Task: estimate the HSE06 result for Cu_{Ir} (next to 12 Ir) in RuIr₃ (space group P-6m2) (site fraction 1/27).
Answer: density of states within about 0.4 eV of the Fermi level 0.796 states/eV per atom

Q: What does optB86b-vdW give for Pb substituting for Zr in 1T-ZrTe2 (space group P-3m1) (5.56% Pb)?
A: The density of states within about 0.4 eV of the Fermi level is 0.338 states/eV per atom.

Q: What does r2SCAN give for Al_{Hf}× (next to 4 Al and 8 Hf) in Hf₆InAl (space group P4/mmm) (32-atom supercell)?
A: The density of states within about 0.4 eV of the Fermi level is 0.812 states/eV per atom.

Task: estimate the HISS result for TaWCr₄ (space group F-43m).
Answer: density of states within about 0.4 eV of the Fermi level 0.757 states/eV per atom